Calculated properties

hybrid DFT (HSE06) predicts that RhRu2YC [P4/mmm] has a calculated band gap of 0.00 eV.

DFT (r2SCAN) gives ordered Sr0.5Ca0.5 [P4/nmm] a magnetisation of 0.040 T and a spin polarisation at Fermi level of -24 %.